Relaxed structures from a DFT study of interstitial Zn at the Ga core of the 30° Shockley partial in GaSb (F-43m)

They can include metastable forms and reference structures, such as a clean host or a free molecule. Learned potentials proposed many of the starting structures, and made any amorphous part.

The defect in the perfect supercell (Ga288Sb288Zn, charge +2), relaxed in r2SCAN:
577
Lattice="22.5373 -21.2484 0 22.5373 21.2484 0 0 0 17.3492" pbc="T T T"
Sb 22.538 -18.591 0.001
Ga 25.041 -17.709 0.002
Sb 25.04 -15.051 0.001
Sb 17.528 -15.048 0.001
Ga 20.032 -14.166 0.001
Ga 27.543 -14.169 0.002
Sb 12.521 -11.506 0
Sb 20.031 -11.508 0
Sb 27.543 -11.511 0.001
Ga 15.024 -10.624 0.001
Ga 22.534 -10.626 0.002
Ga 30.046 -10.629 0.004
Sb 15.024 -7.966 0
Sb 22.529 -7.968 0.002
Sb 30.035 -7.97 0.009
Ga 10.018 -7.083 0
Ga 17.527 -7.084 0
Ga 25.028 -7.084 0.008
Ga 32.534 -7.086 0.014
Sb 10.018 -4.426 0
Sb 17.529 -4.426 0
Sb 25.037 -4.426 0.002
Sb 32.553 -4.426 0.004
Sb 40.072 -4.435 0.003
Ga 5.01 -3.542 0.001
Ga 12.521 -3.543 0.001
Ga 20.032 -3.544 0
Ga 27.54 -3.542 0.006
Ga 35.052 -3.525 0.016
Sb 5.01 -0.884 0
Sb 12.522 -0.886 0
Sb 20.034 -0.887 0
Sb 27.544 -0.884 0.002
Sb 35.055 -0.87 0.009
Sb 42.573 -0.885 0.001
Ga 0.001 -0.001 0.001
Ga 7.513 -0.002 0.001
Ga 15.025 -0.003 0.001
Ga 22.537 -0.002 0.001
Ga 30.046 0.004 0.006
Ga 37.563 0.002 0.004
Sb 7.514 2.655 0.001
Sb 15.027 2.655 0
Sb 22.539 2.656 0.001
Sb 30.048 2.661 0.003
Sb 37.563 2.66 0.002
Ga 10.018 3.538 0.002
Ga 17.531 3.536 0.001
Ga 25.041 3.541 0.002
Ga 40.066 3.542 0.002
Ga 32.548 3.552 0.008
Sb 10.019 6.195 0.001
Sb 17.533 6.193 0.003
Sb 25.043 6.198 0.001
Sb 32.552 6.207 0.002
Ga 12.523 7.08 0.003
Ga 20.035 7.082 0.003
Ga 27.546 7.083 0.001
Ga 35.057 7.085 0.002
Sb 12.531 9.737 0.003
Sb 20.035 9.739 0.002
Sb 27.547 9.741 0
Ga 15.041 10.615 0.027
Ga 22.538 10.623 0.002
Ga 30.05 10.626 0.001
Sb 15.062 13.255 0.049
Sb 22.544 13.281 0.002
Sb 30.052 13.283 -0.001
Ga 17.541 14.15 0.027
Ga 25.045 14.165 0.001
Sb 25.044 16.823 0
Ga 20.035 17.704 0.003
Ga 21.284 -17.708 2.17
Sb 21.284 -15.05 2.169
Sb 28.799 -15.051 2.169
Ga 16.275 -14.165 2.17
Ga 23.787 -14.168 2.17
Sb 16.276 -11.507 2.169
Sb 23.787 -11.51 2.169
Sb 31.304 -11.51 2.169
Ga 11.268 -10.623 2.17
Ga 18.779 -10.625 2.17
Ga 26.29 -10.627 2.171
Sb 11.269 -7.966 2.168
Sb 18.777 -7.967 2.169
Sb 26.285 -7.969 2.172
Sb 33.815 -7.967 2.17
Ga 13.771 -7.083 2.169
Ga 21.279 -7.084 2.171
Ga 28.786 -7.084 2.176
Ga 36.33 -7.099 2.179
Sb 6.263 -4.425 2.168
Sb 13.773 -4.426 2.168
Sb 21.283 -4.427 2.169
Sb 28.796 -4.426 2.171
Sb 36.313 -4.435 2.171
Ga 8.766 -3.543 2.169
Ga 16.276 -3.543 2.169
Ga 23.786 -3.542 2.171
Ga 31.3 -3.542 2.172
Ga 38.814 -3.545 2.167
Sb 1.255 -0.884 2.169
Sb 8.766 -0.886 2.169
Sb 16.278 -0.886 2.168
Sb 23.789 -0.885 2.17
Sb 31.301 -0.883 2.171
Sb 38.816 -0.886 2.17
Ga 3.758 -0.001 2.17
Ga 11.269 -0.003 2.17
Ga 18.782 -0.005 2.169
Ga 26.292 0 2.171
Ga 33.801 0.009 2.177
Ga 41.318 -0.002 2.169
Sb 3.758 2.657 2.169
Sb 11.27 2.654 2.169
Sb 18.785 2.652 2.168
Sb 26.293 2.657 2.17
Sb 33.803 2.666 2.173
Sb 41.319 2.657 2.169
Ga 6.261 3.539 2.17
Ga 13.774 3.536 2.17
Ga 21.286 3.539 2.17
Ga 28.796 3.543 2.172
Ga 36.309 3.543 2.171
Sb 13.777 6.193 2.17
Sb 21.289 6.197 2.169
Sb 28.798 6.201 2.17
Sb 36.309 6.201 2.169
Ga 8.765 7.08 2.17
Ga 16.284 7.065 2.179
Ga 23.791 7.081 2.171
Ga 31.299 7.088 2.171
Sb 16.289 9.717 2.182
Sb 23.793 9.739 2.169
Sb 31.301 9.744 2.169
Ga 11.27 10.623 2.167
Ga 18.787 10.619 2.176
Ga 26.295 10.624 2.17
Sb 18.807 13.278 2.182
Sb 26.3 13.282 2.167
Ga 21.303 14.164 2.178
Ga 28.801 14.166 2.169
Sb 21.291 16.822 2.17
Ga 23.793 17.707 2.17
Sb 22.538 -18.591 4.337
Ga 25.041 -17.709 4.338
Sb 25.041 -15.051 4.337
Sb 17.528 -15.049 4.337
Ga 20.031 -14.166 4.338
Ga 27.545 -14.168 4.338
Sb 12.52 -11.507 4.337
Sb 20.031 -11.508 4.337
Sb 27.545 -11.51 4.337
Ga 15.023 -10.624 4.338
Ga 22.534 -10.626 4.338
Ga 30.049 -10.627 4.338
Sb 15.022 -7.966 4.337
Sb 22.532 -7.968 4.338
Sb 30.05 -7.969 4.338
Ga 10.018 -7.083 4.338
Ga 17.524 -7.083 4.338
Ga 25.034 -7.084 4.34
Ga 32.555 -7.086 4.335
Sb 10.018 -4.426 4.337
Sb 17.528 -4.426 4.337
Sb 25.039 -4.426 4.338
Sb 32.555 -4.427 4.338
Sb 40.07 -4.427 4.335
Ga 5.011 -3.542 4.338
Ga 12.521 -3.543 4.338
Ga 20.031 -3.543 4.338
Ga 27.543 -3.542 4.34
Ga 35.06 -3.544 4.335
Sb 5.011 -0.884 4.338
Sb 12.522 -0.886 4.338
Sb 20.034 -0.886 4.337
Sb 27.544 -0.884 4.339
Sb 35.058 -0.884 4.338
Sb 42.572 -0.885 4.337
Ga 0.001 -0.001 4.338
Ga 7.514 -0.002 4.338
Ga 15.025 -0.004 4.338
Ga 22.537 -0.001 4.339
Ga 30.047 0 4.34
Ga 37.562 -0.001 4.338
Sb 7.514 2.656 4.338
Sb 15.028 2.653 4.338
Sb 22.539 2.656 4.338
Sb 30.049 2.659 4.338
Sb 37.562 2.658 4.337
Ga 10.018 3.539 4.338
Ga 17.534 3.528 4.34
Ga 25.041 3.541 4.339
Ga 32.55 3.548 4.34
Ga 40.065 3.541 4.338
Sb 10.019 6.197 4.337
Sb 17.539 6.183 4.341
Sb 25.043 6.198 4.338
Sb 32.552 6.204 4.338
Ga 12.523 7.079 4.338
Ga 20.038 7.077 4.341
Ga 27.545 7.084 4.339
Ga 35.056 7.085 4.338
Sb 12.524 9.737 4.335
Sb 20.042 9.735 4.341
Sb 27.547 9.741 4.338
Ga 15.029 10.616 4.341
Ga 22.544 10.62 4.34
Ga 30.049 10.627 4.338
Sb 15.033 13.275 4.345
Sb 22.556 13.279 4.34
Sb 30.052 13.284 4.337
Ga 17.537 14.162 4.34
Ga 25.055 14.165 4.34
Sb 25.047 16.823 4.337
Ga 20.036 17.705 4.338
Ga 21.285 -17.708 6.507
Sb 28.798 -15.051 6.506
Sb 21.284 -15.05 6.505
Ga 16.275 -14.165 6.506
Ga 23.788 -14.167 6.506
Sb 16.275 -11.508 6.505
Sb 23.788 -11.509 6.505
Sb 31.303 -11.511 6.506
Ga 11.268 -10.623 6.507
Ga 18.778 -10.625 6.506
Ga 26.291 -10.627 6.506
Sb 11.269 -7.966 6.506
Sb 18.776 -7.967 6.505
Sb 26.289 -7.968 6.505
Sb 33.809 -7.971 6.502
Ga 13.771 -7.083 6.507
Ga 21.277 -7.084 6.505
Ga 28.793 -7.084 6.504
Ga 36.313 -7.087 6.495
Sb 6.263 -4.425 6.506
Sb 13.773 -4.426 6.506
Sb 21.283 -4.426 6.505
Sb 28.796 -4.426 6.506
Sb 36.314 -4.428 6.503
Ga 8.766 -3.543 6.507
Ga 16.276 -3.543 6.507
Ga 23.786 -3.542 6.506
Ga 31.3 -3.542 6.504
Ga 38.818 -3.543 6.505
Sb 1.255 -0.884 6.506
Sb 8.766 -0.885 6.506
Sb 16.278 -0.886 6.506
Sb 23.789 -0.884 6.506
Sb 31.301 -0.883 6.507
Sb 38.815 -0.884 6.506
Ga 3.758 -0.001 6.507
Ga 11.27 -0.003 6.507
Ga 18.782 -0.007 6.508
Ga 26.291 0 6.507
Ga 33.803 0.004 6.504
Ga 41.319 -0.001 6.506
Sb 18.786 2.649 6.508
Sb 3.757 2.657 6.506
Sb 11.27 2.655 6.506
Sb 26.293 2.658 6.507
Sb 33.804 2.662 6.505
Sb 41.319 2.657 6.505
Ga 6.261 3.539 6.507
Ga 13.774 3.536 6.507
Ga 21.287 3.538 6.508
Ga 28.795 3.543 6.507
Ga 36.309 3.543 6.506
Sb 13.776 6.193 6.505
Sb 21.29 6.195 6.508
Sb 28.798 6.201 6.506
Sb 36.309 6.2 6.505
Ga 8.765 7.08 6.507
Ga 16.283 7.067 6.505
Ga 23.793 7.08 6.509
Ga 31.299 7.089 6.505
Sb 16.287 9.722 6.5
Sb 23.795 9.738 6.508
Sb 31.301 9.745 6.505
Ga 11.27 10.618 6.505
Ga 18.787 10.619 6.508
Ga 26.297 10.623 6.508
Sb 18.801 13.278 6.5
Sb 26.303 13.281 6.508
Ga 21.301 14.164 6.505
Ga 28.803 14.166 6.508
Sb 21.291 16.822 6.504
Ga 23.794 17.706 6.506
Sb 15.068 13.25 8.617
Sb 22.538 -18.591 8.674
Ga 25.041 -17.709 8.675
Sb 25.041 -15.051 8.674
Sb 17.528 -15.049 8.674
Ga 20.031 -14.166 8.675
Ga 27.544 -14.169 8.675
Sb 12.521 -11.506 8.674
Sb 20.031 -11.509 8.674
Sb 27.544 -11.511 8.673
Ga 15.024 -10.623 8.675
Ga 22.534 -10.626 8.674
Ga 30.048 -10.629 8.675
Sb 15.024 -7.966 8.674
Sb 22.528 -7.968 8.671
Sb 30.041 -7.971 8.674
Ga 10.018 -7.083 8.676
Ga 17.526 -7.083 8.675
Ga 25.028 -7.084 8.668
Ga 32.543 -7.083 8.66
Sb 10.018 -4.426 8.675
Sb 17.529 -4.426 8.674
Sb 25.037 -4.426 8.673
Sb 32.553 -4.425 8.672
Sb 40.076 -4.428 8.67
Ga 5.01 -3.542 8.676
Ga 12.521 -3.543 8.676
Ga 20.032 -3.544 8.676
Ga 27.54 -3.542 8.673
Ga 35.053 -3.532 8.66
Sb 5.01 -0.884 8.675
Sb 12.522 -0.886 8.675
Sb 20.035 -0.887 8.676
Sb 27.544 -0.884 8.675
Sb 35.057 -0.875 8.674
Sb 42.573 -0.884 8.674
Ga 0.002 -0.001 8.675
Ga 7.514 -0.002 8.675
Ga 15.025 -0.003 8.676
Ga 22.537 -0.002 8.676
Ga 30.046 0.003 8.674
Ga 37.563 0.001 8.675
Sb 7.514 2.655 8.674
Sb 15.027 2.654 8.675
Sb 22.539 2.656 8.677
Sb 30.048 2.661 8.674
Sb 37.562 2.659 8.673
Ga 10.017 3.538 8.676
Ga 17.532 3.532 8.676
Ga 25.042 3.54 8.677
Ga 40.066 3.542 8.675
Ga 32.549 3.553 8.669
Sb 10.018 6.195 8.675
Sb 17.536 6.189 8.674
Sb 25.044 6.198 8.677
Sb 32.552 6.208 8.672
Ga 12.524 7.073 8.675
Ga 20.037 7.079 8.677
Ga 27.546 7.083 8.677
Ga 35.057 7.086 8.675
Sb 12.526 9.731 8.67
Sb 20.039 9.737 8.676
Sb 27.548 9.74 8.676
Ga 15.037 10.595 8.668
Ga 22.542 10.621 8.677
Ga 30.05 10.626 8.676
Sb 22.549 13.279 8.673
Sb 30.053 13.283 8.676
Ga 17.558 14.162 8.667
Ga 25.05 14.165 8.675
Sb 25.045 16.823 8.675
Ga 20.041 17.706 8.675
Ga 21.286 -17.707 10.844
Sb 28.795 -15.054 10.843
Sb 21.284 -15.049 10.842
Ga 16.276 -14.164 10.843
Ga 23.787 -14.168 10.843
Sb 16.277 -11.506 10.842
Sb 23.786 -11.51 10.842
Sb 31.296 -11.517 10.844
Ga 11.268 -10.624 10.844
Ga 18.78 -10.624 10.843
Ga 26.288 -10.628 10.842
Sb 11.27 -7.967 10.844
Sb 18.779 -7.967 10.842
Sb 26.273 -7.97 10.836
Sb 33.795 -7.988 10.825
Ga 13.772 -7.084 10.844
Ga 21.282 -7.084 10.844
Ga 28.77 -7.085 10.831
Ga 36.372 -7.129 10.784
Sb 6.262 -4.425 10.844
Sb 13.774 -4.426 10.843
Sb 21.284 -4.427 10.843
Sb 28.789 -4.427 10.842
Sb 36.324 -4.41 10.824
Ga 8.765 -3.543 10.844
Ga 16.276 -3.543 10.844
Ga 23.787 -3.542 10.844
Ga 31.288 -3.533 10.831
Ga 38.835 -3.534 10.841
Sb 1.254 -0.884 10.843
Sb 8.766 -0.885 10.843
Sb 16.278 -0.886 10.844
Sb 23.789 -0.885 10.844
Sb 31.3 -0.876 10.842
Sb 38.818 -0.876 10.844
Ga 3.757 -0.001 10.844
Ga 11.269 -0.003 10.844
Ga 18.782 -0.003 10.845
Ga 26.292 0 10.845
Ga 33.797 0.025 10.832
Ga 41.323 0.003 10.845
Sb 3.756 2.656 10.843
Sb 11.27 2.654 10.843
Sb 18.784 2.654 10.845
Sb 26.294 2.657 10.845
Sb 33.801 2.677 10.837
Sb 41.32 2.66 10.842
Ga 6.26 3.537 10.844
Ga 13.774 3.536 10.845
Ga 21.286 3.539 10.846
Ga 28.796 3.543 10.845
Ga 36.31 3.546 10.842
Sb 13.776 6.193 10.844
Sb 21.288 6.197 10.846
Sb 28.798 6.2 10.844
Sb 36.31 6.203 10.842
Ga 8.763 7.074 10.845
Ga 16.282 7.068 10.842
Ga 23.791 7.082 10.846
Ga 31.3 7.086 10.844
Sb 16.287 9.723 10.84
Sb 23.793 9.739 10.845
Sb 31.302 9.743 10.844
Ga 11.267 10.599 10.842
Ga 18.786 10.619 10.846
Ga 26.295 10.624 10.845
Sb 18.8 13.278 10.839
Sb 26.298 13.282 10.845
Ga 21.299 14.164 10.841
Ga 28.8 14.166 10.845
Sb 21.29 16.822 10.844
Ga 23.792 17.706 10.844
Sb 22.536 -18.593 13.012
Ga 25.039 -17.712 13.013
Sb 25.035 -15.056 13.011
Sb 17.532 -15.042 13.011
Ga 20.035 -14.162 13.012
Ga 27.538 -14.179 13.013
Sb 12.521 -11.507 13.012
Sb 20.033 -11.506 13.011
Sb 27.531 -11.523 13.011
Ga 30.032 -10.652 13.015
Ga 15.024 -10.625 13.013
Ga 22.536 -10.624 13.012
Sb 15.025 -7.967 13.012
Sb 22.534 -7.967 13.011
Sb 29.969 -7.997 13.011
Ga 10.018 -7.083 13.013
Ga 17.527 -7.084 13.012
Ga 25.035 -7.083 13.013
Ga 32.464 -7.129 13.034
Sb 10.018 -4.426 13.012
Sb 17.529 -4.427 13.012
Sb 25.039 -4.425 13.012
Sb 32.529 -4.41 13.014
Sb 40.071 -4.426 13.013
Ga 5.01 -3.542 13.013
Ga 12.521 -3.543 13.013
Ga 20.032 -3.544 13.013
Ga 27.542 -3.541 13.015
Ga 35.069 -3.446 13.034
Sb 5.01 -0.884 13.012
Sb 12.522 -0.886 13.012
Sb 20.034 -0.886 13.012
Sb 27.545 -0.884 13.013
Sb 42.573 -0.884 13.013
Sb 35.057 -0.8 13.012
Ga 0.001 -0.002 13.013
Ga 7.513 -0.002 13.013
Ga 15.025 -0.003 13.013
Ga 22.537 -0.001 13.013
Ga 30.047 0.002 13.015
Ga 37.579 0.022 13.015
Sb 7.513 2.655 13.012
Sb 15.027 2.654 13.013
Sb 22.538 2.656 13.013
Sb 30.049 2.659 13.013
Sb 37.57 2.675 13.012
Ga 10.017 3.537 13.013
Ga 17.531 3.537 13.014
Ga 25.041 3.541 13.014
Ga 32.55 3.546 13.014
Ga 40.074 3.551 13.013
Sb 10.017 6.194 13.013
Sb 17.532 6.194 13.015
Sb 25.043 6.199 13.014
Sb 32.553 6.203 13.012
Ga 12.522 7.076 13.014
Ga 20.035 7.08 13.015
Ga 27.545 7.083 13.014
Ga 35.057 7.083 13.013
Sb 12.522 9.733 13.014
Sb 20.037 9.738 13.016
Sb 27.547 9.741 13.013
Ga 15.033 10.6 13.008
Ga 22.539 10.623 13.015
Ga 30.05 10.626 13.013
Sb 15.064 13.253 13.034
Sb 22.542 13.281 13.014
Sb 30.052 13.283 13.012
Ga 17.553 14.163 13.006
Ga 25.044 14.165 13.014
Sb 25.044 16.823 13.012
Ga 20.036 17.705 13.014
Ga 35.139 -6.255 13.154
Ga 21.288 -17.704 15.182
Sb 28.792 -15.058 15.181
Sb 21.285 -15.047 15.181
Ga 16.276 -14.164 15.182
Ga 23.788 -14.166 15.182
Sb 16.277 -11.507 15.181
Sb 23.786 -11.509 15.181
Sb 31.292 -11.523 15.183
Ga 11.268 -10.624 15.181
Ga 18.78 -10.625 15.181
Ga 26.289 -10.628 15.184
Sb 11.27 -7.967 15.18
Sb 18.779 -7.967 15.18
Sb 26.275 -7.969 15.187
Sb 33.804 -7.995 15.221
Ga 13.772 -7.084 15.181
Ga 21.282 -7.084 15.181
Ga 28.772 -7.085 15.198
Sb 6.263 -4.425 15.18
Sb 13.774 -4.427 15.18
Sb 21.284 -4.427 15.18
Sb 28.789 -4.427 15.184
Sb 36.336 -4.415 15.224
Ga 8.766 -3.542 15.181
Ga 16.277 -3.544 15.181
Ga 23.787 -3.542 15.182
Ga 31.288 -3.533 15.198
Ga 38.831 -3.525 15.185
Sb 1.253 -0.885 15.181
Sb 8.766 -0.885 15.181
Sb 16.278 -0.886 15.181
Sb 23.789 -0.885 15.181
Sb 31.3 -0.876 15.185
Sb 38.824 -0.87 15.183
Ga 3.756 -0.003 15.182
Ga 11.27 -0.003 15.182
Ga 18.782 -0.004 15.182
Ga 26.292 0 15.183
Ga 33.798 0.022 15.198
Ga 41.326 0.008 15.182
Sb 3.755 2.654 15.181
Sb 11.27 2.655 15.181
Sb 18.784 2.654 15.181
Sb 26.294 2.657 15.182
Sb 33.801 2.675 15.187
Sb 41.323 2.665 15.181
Ga 6.258 3.534 15.182
Ga 13.774 3.538 15.182
Ga 21.286 3.54 15.183
Ga 28.796 3.543 15.183
Ga 36.31 3.545 15.184
Sb 13.776 6.195 15.182
Sb 21.288 6.197 15.183
Sb 28.798 6.2 15.181
Sb 36.31 6.202 15.181
Ga 8.758 7.07 15.183
Ga 16.28 7.079 15.185
Ga 23.79 7.082 15.183
Ga 31.3 7.086 15.182
Sb 16.278 9.736 15.191
Sb 23.792 9.74 15.182
Sb 31.302 9.743 15.181
Ga 11.257 10.6 15.184
Ga 18.78 10.623 15.183
Ga 26.295 10.624 15.182
Sb 18.785 13.282 15.19
Sb 26.298 13.282 15.181
Ga 21.287 14.163 15.184
Ga 28.8 14.166 15.181
Sb 21.288 16.821 15.182
Ga 23.79 17.705 15.182
Zn 36.384 -7.137 15.306
